Computed values

[r²SCAN] amorphous InGaZnO4 with a low mass density of 5.24 g cm⁻³, O atom (bonded to 1 In, 2 Ga and 1 Zn; to 1 In, 1 Ga and 1 Zn without the defect; 3.36 Å from the defect) at an O vacancy holding one H (charge -1; as H on metal; the missing O was bonded to 1 In, 2 Ga and 1 Zn; nearest metals Zn at 1.6 Å, In at 2.0 Å, Ga at 2.3 Å, In at 3.2 Å and Ga at 3.4 Å) (remark: not checked against measurements; a learned potential made the glass; it may ionize in a larger cell; metals trap two of the electrons, and in HSE06 such forms are almost never as stable as charge +1; without the cell's charged background, about 0.2 eV higher per unit of positive charge; with the core hole its sign may differ): initial-state O 1s binding-energy shift (relative to its element's mean in the defect-free film) = -0.07 eV, initial-state O 1s binding-energy shift (relative to the same atom without the defect) = 0.61 eV